DFT results

## gas-phase reaction SO₂⁻ → SO + O⁻
ωB97M-V//ωB97X-D3(BJ) results
remark: not checked against measurements
dissociation energy at 0 K: 5.21 eV